Within r2SCAN+rVV10//rev-vdW-DF2, the reaction Al(C2H5)3* + ScI3* → Al(C2H5)3I* + ScI2* on Al/Sc-terminated Al3Sc(111) (remark: this method puts whole depositions too far uphill) is found to have a ΔE of reaction with adsorbates at infinite separation of 1.10 eV.

Diffusion of interstitial bromine in InGaZnO₄ in No. 10 (with its cations ordered, path: the lowest for long-range travel along one line, charge +1) was studied in DFT (r2SCAN) (remark: a rival form or path lies close; not checked against measurements), where its diffusion barrier at -1.5% volume change under isotropic (hydrostatic) strain equals 1.161 eV, its diffusion barrier at +1.5% volume change under isotropic (hydrostatic) strain equals 1.238 eV, its hopping barrier for (001) biaxial strain of -2% equals 0.812 eV, its migration energy at -1% strain under uniaxial stress along [100] equals 1.027 eV and its migration energy at +1% strain under uniaxial stress along [100] equals 1.360 eV.

Within CCSD(T)//ωB97X-D3(BJ), the dissociative (e,2e) reaction of gas-phase VBr leading to Br⁺ and atomic V (remark: not checked against measurements; includes a large, rough spin-orbit shift; a ground state's spin is unsure) is found to have a 0 K thermochemical threshold energy of 15.23 eV.

Within hybrid DFT (HSE06), Hf on Si's site next to interstitial O in alpha-quartz SiO2 in P3221 (charge -1, spin 1/2, about C1 symmetry, nucleus: O with 1 Si at 1.79 Å, 1 Hf at 2.04 Å and 1 O at 2.05 Å, part of the defect and with the most spin) is found to have an atomic p spin population ρp (PAW sphere) of 0.496 electrons.

the gas-phase dissociative electron attachment e⁻ + CH2OMe → CH3OCH + H⁻ (parent molecule: methoxymethyl radical) was studied in PBE0-D3(BJ)//ωB97X-D3(BJ) (remark: not checked against measurements), where its 0 K thermochemical threshold energy equals 3.01 eV.

MoO2Cl2 adsorbed on a full inhibitor layer of butanethiol (bound by BuSH + OH* → C4H9S* + H2O; 4.1 per nm²), less one molecule per cell, on W native oxide, modeled as a-WO₃ with 4.1 OH/nm² (A = 1.46 nm² per cell) was studied in transition-state theory on r2SCAN+rVV10 (remark: not checked against measurements; one patch of a glass that a learned potential made; with estimated vibrations), where its Arrhenius parameter Ea of molecular desorption at 400 °C equals 0.84 eV, its log10 of the prefactor of molecular desorption in s⁻¹ at 400 °C equals 18.0, its decadic logarithm of the molecular desorption rate constant in s⁻¹ at 250 °C equals 9.9, its decadic logarithm of the molecular desorption rate constant in s⁻¹ at 400 °C equals 11.7 and its decadic logarithm of the molecular desorption rate constant in s⁻¹ at 550 °C equals 12.8.

Within ωB97X-D3(BJ), the reactant complex of the gas-phase reaction Si(CH3)3(NHSi(CH3)3) + SiH3OH → Si(CH3)3(OSiH3) + Si(CH3)3(NH2) (singlet; second reactant: a molecular model of a lone silanol, in its smallest model; surface modeled: silica) is found to have a distance between the H and N atoms that become bonded in the reaction of 1.90 angstrom and a Mayer bond order of the H–N bond formed in the reaction of 0.10.

Within HSE06 on r2SCAN geometries, an O atom (bonded to 1 In, 1 Ga and 2 Zn; 3.27 Å from the defect) at an O vacancy (charge 0; the missing O was bonded to 1 In, 1 Ga and 1 Zn; nearest metals Ga at 1.5 Å, In at 1.9 Å, Zn at 2.5 Å, Ga at 3.4 Å and Zn at 3.5 Å) in amorphous InGaZnO_x (In/Ga/Zn molar ratio 2/1/1) (remark: such values missed their lab check; a learned potential made the glass) is found to have a NQCC C_Q for ¹⁷O of 3.87 MHz.

the reaction 3/2 RhSi(s) + SiH2I2(g) → 1/2 Rh3Si4(s) + 1/2 SiI4(g) + H2(g) was studied in RPBE//rev-vdW-DF2 (remark: not checked against measurements), where its ΔEel for the reaction equals 0.03 eV, its Gibbs reaction energy at 200 °C, all gases at 1 bar each equals -0.14 eV, its Gibbs reaction energy at 300 °C, all gases at 1 bar each equals -0.17 eV and its Gibbs reaction energy at 400 °C, all gases at 1 bar each equals -0.20 eV.

Within DFT (r2SCAN), an O atom (bonded to 3 Ga; 2.90 Å from the defect) at an O vacancy holding one H (charge -1; as H on metal; the missing O was bonded to 3 Ga; nearest metals Ga at 1.9 Å, Ga at 1.9 Å, Ga at 2.3 Å, Zn at 3.2 Å and Ga at 3.3 Å) in a-Ga-Zn-O (cation ratio Ga:Zn = 2:1) (remark: not checked against measurements; a learned potential made the glass; metals trap two of the electrons, and in HSE06 such forms are almost never as stable as charge +1; without the cell's charged background, about 0.2 eV higher per unit of positive charge; with the core hole its sign may differ) is found to have an O 1s BE shift (initial state only) vs. mean O BE of the defect-free film of 0.01 eV and a change in the atom's initial-state O 1s binding energy on introducing the defect of -0.42 eV.

Within DFT (r2SCAN), polar orthorhombic (Pca21) ZrO2 with Pb on 3.12% of the cation sites and compensating vacancies on 1.56% of the O sites (stress-free, one quasi-random Zr31PbO63 cell) is found to have an average low-frequency dielectric constant at constant strain of 26.3, a static relative permittivity εr along the long axis a at constant strain of 22.5, a constant-strain static dielectric constant, b-axis component of 27.7 and a polar-axis (c) static dielectric constant, strain-clamped of 28.8.

Within r2SCAN-D4//ωB97X-D3(BJ), the gas-phase ligand exchange NbF5 + Zn(C2H5)2 → Nb(C2H5)F4 + Zn(C2H5)F (remark: not checked against measurements) is found to have a molar reaction enthalpy ΔrH at T = 298 K of 37.8 kJ mol⁻¹.